DFT results

r2SCAN gives an N dangling bond (backed by two Si) with added H near the interface of Si3N4 on the polar faces of GaN (4.6 Å into the amorphous Si3N4 from interface 2, the N face, (000-1), of GaN against Si3N4) (remark: one site in one model; a lower structure may be missing; not checked against measurements) a binding energy of H relative to an interstitial H 1.8 Å into the amorphous Si3N4, E_F at the GaN midgap (positive = bound) of 0.24 eV and an E_bind(H) referenced to H interstitial 1.8 Å deep in a-Si3N4, E_F = E_C of GaN, positive for binding of 0.24 eV.